{"formula": "Mg2SnSe4", "sg": "P4_122, #91", "xc": "r2SCAN+rVV10", "magnetic moment [μB/atom]": 0.00}
{"formula": "Ba3VSe5", "sg": "I4/mcm, #140", "xc": "r2SCAN+rVV10", "magnetic moment [μB/atom]": 0.00}
{"formula": "Ba4C7", "sg": "I-42d", "xc": "r2SCAN+rVV10", "magnetic moment [μB/atom]": 0.00}
{"formula": "GeO2", "sg": "Pnma, #62", "xc": "HSE06", "magnetic moment [μB/atom]": 0.00}
{"formula": "Hg6InAs3Se12", "sg": "R3m, #160", "xc": "r2SCAN+rVV10", "magnetic moment [μB/atom]": 0.00}
{"formula": "Y6Zr3O13Cl2F2", "sg": "R-3m, #166", "xc": "r2SCAN+rVV10", "magnetic moment [μB/atom]": 0.00}
{"formula": "Mg9In2O12", "sg": "P-3m1, #164", "xc": "r²SCAN", "magnetic moment [μB/atom]": 0.00}
{"formula": "Zn4GeTe5", "sg": "Imm2, #44", "xc": "r2SCAN+rVV10", "magnetic moment [μB/atom]": 0.00}
{"formula": "Mg10Cd4SnTe16", "sg": "Imm2, #44", "xc": "r2SCAN+rVV10", "magnetic moment [μB/atom]": 0.00}
{"formula": "Co2N", "sg": "Pnnm, #58", "xc": "r²SCAN", "magnetic moment [μB/atom]": 0.00}
{"formula": "CsYSc2Te4", "sg": "R-3m, #166", "xc": "r²SCAN", "magnetic moment [μB/atom]": 0.00}
{"formula": "La2Rh", "sg": "R-3m, #166", "xc": "r²SCAN", "remark": "the magnetic order is undecided", "magnetic moment [μB/atom]": 0.14}